Calculated properties

monoclinic K2Tl2SnBr6 (C2/m) by r²SCAN+rVV10 => conduction-band effective mass 0.51 m_0
NaCrF4 (P21/c) by r²SCAN+U => conduction-band effective mass 2.40 m_0
monoclinic C17H11CoN3O4 (Pc) by r²SCAN+rVV10 => conduction-band effective mass 28.00 m_0
trigonal BaAg2MnV2O8 (P-3) by r²SCAN+U => conduction-band effective mass 4.10 m_0